- MoReS4, sheet, -1.6% biaxial strain in its plane: GGA-PBEsol density of states within about 0.2 eV of the Fermi energy 0.499 states/eV per atom, elastic strain energy 5.588 meV per atom, average in-plane stress σ<sub>2D</sub> (+ tensile, − compressive) -2.215 N/m
- zirconium(III) nitride (ZrN) (P6<sub>3</sub>/mmc, #194): WC density of states within about 0.2 eV of the Fermi energy 0.265 states/eV per atom
- ZrNbF<sub>6</sub> (Fm-3m, #225), (001)-plane biaxial strain: +3%: r²SCAN density of states within about 0.2 eV of the Fermi energy 1.131 states/eV per atom
- ZnGeS2 (R-3m, No. 166): GGA-PBEsol density of states within about 0.2 eV of the Fermi energy 0.090 states/eV per atom
- InB<sub>3</sub>P<sub>4</sub> (R3m, #160), at 3 gigapascals: GGA-PBE density of states within about 0.2 eV of the Fermi energy 0.190 states/eV per atom
- HfZrWC (P-6m2, #187), -2% uniaxial strain parallel to [0001]: TPSS density of states within about 0.2 eV of the Fermi energy 0.870 states/eV per atom
- rock-salt zirconium(IV) carbide (Fm-3m, #225), (110)-plane biaxial strain: +2.4%: PW91 density of states within about 0.2 eV of the Fermi energy 0.156 states/eV per atom, mean Fermi velocity ⟨v<sub>F</sub>⟩ 5.434 10⁵ m/s
- Zr<sub>5</sub>C<sub>2</sub>N<sub>3</sub> (R-3m, #166), (0001)-plane biaxial strain: +1.5%: r²SCAN density of states within about 0.2 eV of the Fermi energy 0.242 states/eV per atom, elastic strain energy 8.915 meV per atom, ⟨σ<sub>∥</sub>⟩ (tension positive) 7.580 GPa
- YAlSe<sub>3</sub> (Pm-3m, #221), at 2.5 gigapascals: GGA-PBEsol density of states within about 0.2 eV of the Fermi energy 0.206 states/eV per atom
- CoZr<sub>3</sub>Ni<sub>2</sub>Si<sub>3</sub> (P3m1, #156): r²SCAN+rVV10 density of states within about 0.2 eV of the Fermi energy 0.540 states/eV per atom
- BaPd<sub>2</sub>As<sub>2</sub> (P4/mmm, #123): DFT-LDA density of states within about 0.2 eV of the Fermi energy 0.483 states/eV per atom
- 1T-vanadium(IV) sulfide, cell parameters taken from CrS<sub>2</sub>: GGA-PBE (remark: doubtful) density of states within about 0.2 eV of the Fermi energy 0.439 states/eV per atom, spin polarisation of the electronic states near the Fermi level 79.34 %
- TaNbCN (R3m): GGA-PBEsol density of states within about 0.2 eV of the Fermi energy 0.293 states/eV per atom, mean Fermi velocity ⟨v<sub>F</sub>⟩ 7.676 10⁵ m/s
- ScTaGa<sub>2</sub>As<sub>2</sub> (F222, #22): GGA-PBEsol density of states within about 0.2 eV of the Fermi energy 0.389 states/eV per atom
- Ta<sub>3</sub>Co<sub>3</sub>Ge<sub>2</sub>Si (P-6, #174): RPBE density of states within about 0.2 eV of the Fermi energy 0.780 states/eV per atom
- Hf<sub>2</sub>Zr<sub>3</sub>CN<sub>4</sub> (I4mm, #107), -1% uniaxial strain parallel to [110]: GGA-PBE density of states within about 0.2 eV of the Fermi energy 0.305 states/eV per atom, elastic strain energy 1.949 meV per atom, longitudinal stress in uniaxial tension (+) or compression (−) -5.296 GPa